DFT results

Co17Al15 [P4/mmm] | r²SCAN | ρ 6.42 g/cc | formation energy ΔE$_{cp}$ relative to the most competing phases 15 meV/atom | energy of cohesion 4.68 eV atom⁻¹ | density of states at the Fermi energy 0.29 per eV per atom
Sr$_{7}$Ge$_{5}$N$_{4}$ [P2$_{1}$/m] | r²SCAN+rVV10 | ρ 4.69 g/cc | formation energy ΔE$_{cp}$ relative to the most competing phases 6 meV/atom | energy of cohesion 4.16 eV atom⁻¹ | density of states at the Fermi energy 0.19 per eV per atom
K$_{3}$FeO$_{4}$ [P2$_{1}$2$_{1}$2$_{1}$] | r²SCAN+U | ρ 2.92 g/cc | formation energy ΔE$_{cp}$ relative to the most competing phases 2 meV/atom
TaNbV$_{4}$ [F$\bar{4}$3m] | r²SCAN | ρ 8.81 g/cc | formation energy ΔE$_{cp}$ relative to the most competing phases 15 meV/atom | energy of cohesion 5.57 eV atom⁻¹ | density of states at the Fermi energy 1.76 per eV per atom
LuSbTe$_{3}$ [R$\bar{3}$m] | r²SCAN+rVV10 | ρ 6.83 g/cc | formation energy ΔE$_{cp}$ relative to the most competing phases 36 meV/atom | energy of cohesion 3.78 eV atom⁻¹
Ca$_{4}$HoAl$_{15}$ [R$\bar{3}$m] | GGA-PBEsol | ρ 3.17 g/cc | density of states at the Fermi energy 0.32 per eV per atom
Ba8Fe7GaSi4O28 [P1] | r²SCAN+U | ρ 4.64 g/cc | formation energy ΔE$_{cp}$ relative to the most competing phases 9 meV/atom
V$_{3}$(O$_{2}$)F$_{13}$ [P2$_{1}$/m] | r²SCAN+U+rVV10 | ρ 2.96 g/cc
CoNi [R-3m] | r²SCAN | ρ 9.22 g/cc | energy of cohesion 4.67 eV atom⁻¹ | density of states at the Fermi energy 1.005 per eV per atom
HfAlSi [Cmcm] | r²SCAN | ρ 7.63 g/cc | formation energy ΔE$_{cp}$ relative to the most competing phases 87 meV/atom | density of states at the Fermi energy 0.40 per eV per atom
Mn$_{5}$Fe$_{4}$Ge$_{2}$Se$_{5}$ [I4/mmm] | r²SCAN | ρ 6.05 g/cc | formation energy ΔE$_{cp}$ relative to the most competing phases 108 meV/atom | energy of cohesion 3.96 eV atom⁻¹ | density of states at the Fermi energy 0.18 per eV per atom
AgZn$_{2}$InTe$_{4}$ [I$\bar{4}$] | r²SCAN+rVV10 | ρ 5.86 g/cc | formation energy ΔE$_{cp}$ relative to the most competing phases 7 meV/atom | energy of cohesion 2.82 eV atom⁻¹
PtGe$_{2}$O$_{6}$ [P4$_{2}$/mnm] | r²SCAN | ρ 8.15 g/cc | formation energy ΔE$_{cp}$ relative to the most competing phases 2 meV/atom | energy of cohesion 4.77 eV atom⁻¹
AgScS2 [I41md] | r²SCAN+rVV10 | ρ 4.65 g/cc | energy of cohesion 4.78 eV atom⁻¹
La$_{2}$Ge$_{3}$Te$_{5}$Se$_{5}$ [Pmn2$_{1}$] | r²SCAN+rVV10 | ρ 6.02 g/cc | formation energy ΔE$_{cp}$ relative to the most competing phases 56 meV/atom | energy of cohesion 3.92 eV atom⁻¹ | density of states at the Fermi energy 0.15 per eV per atom
Ag$_{6}$SF$_{2}$ [P$\bar{3}$1m] | r²SCAN | ρ 8.22 g/cc | formation energy ΔE$_{cp}$ relative to the most competing phases 52 meV/atom | density of states at the Fermi energy 0.13 per eV per atom